Computed values

Mn2CoAl (F-43m)
functional: r2SCAN meta-GGA
E_form: -0.24 eV per atom

trigonal Mn2Co3In (P-3m1)
functional: DFT (PBEsol)
E_form: 0.06 eV per atom

La4Pb2O (I4/mmm)
functional: DFT (PBEsol)
E_form: -1.25 eV per atom

orthorhombic Na2CdGeSe2Te2 (Fmm2)
functional: r2SCAN meta-GGA
E_form: -0.67 eV per atom